First-principles data

AlYO₃ [R3̄c], neutral vacancy on the Al sublattice (V_{Al}), 40-atom cell, from the pure elements
functional: r2SCAN
ΔE_f: 13.32 eV

Bi₄As₃ [R3̄m], neutral As self-interstitial (Asᵢ), 28-atom cell, Bi-rich
functional: PBEsol
ΔE_f: 0.82 eV

Sn₂Si₆C₅Ge₃ [Pm], neutral Ge antisite on the Sn site (Ge_{Sn}) (next to 3 C and 1 Ge), 32-atom cell, from the pure elements
functional: r2SCAN
ΔE_f: -0.40 eV

AgPd₁₄Sc [P4/mmm], neutral vacancy on the Pd sublattice (V_{Pd}) (site 2 of 5), 32-atom cell, from the pure elements
functional: MACE-MPA-0 (machine-learned potential)
ΔE_f: 1.00 eV

CuAu₂Pd₅ [Pbam], neutral Au antisite on the Cu site (Au_{Cu}), 32-atom cell, from the pure elements
functional: r2SCAN+SOC
remark: doubtful: it includes the strain energy of another functional's geometry
ΔE_f: 0.11 eV

ordered ZnS₀.₁₂₅Se₀.₈₇₅ [R3m], neutral S antisite on the Se site (S_{Se}) (site 1 of 7), 48-atom cell, from the pure elements
functional: HSE06
ΔE_f: -0.16 eV

Al₅Ga₂P₅As₂ [Cm], neutral vacancy on the Al sublattice (V_{Al}) (site 5 of 5), 28-atom cell, from the pure elements
functional: LDA
remark: doubtful: it includes the strain energy of another functional's geometry
ΔE_f: 4.87 eV

SnCu₂Au₂ [P4/mbm], neutral vacancy on the Au sublattice (V_{Au}), 30-atom cell, from the pure elements
functional: HSE06
remark: doubtful: it includes the strain energy of another functional's geometry
ΔE_f: 0.79 eV